compound & symmetry & method & remark & theoretical E_g [eV] \\
\hline
BaHgO2 & R-3m & HSE06 hybrid DFT & - & 3.99 \\
DyCuOTe & P4/nmm & HSE06 hybrid DFT & 4f levels left out & 2.15 \\